DFT results

crystal	space group	theory	result
α-Mg2C3	-	DFT-PBEsol	static dielectric constant κ 11
Ru2Rh	I4/mmm	DFT-r2SCAN	basal-plane ρλ 4.138 10⁻¹⁶ Ω m²; ρλ product along [001] 6.950 10⁻¹⁶ Ω m²
Ge2BiSbS5	Cm, no. 8	DFT-r2SCAN	average S-site bond length (first coordination sphere) 2.819 Å
KBeAs	P-6m2, no. 187	MACE-MPA-0 (machine-learned potential)	V/N 23 Å3/atom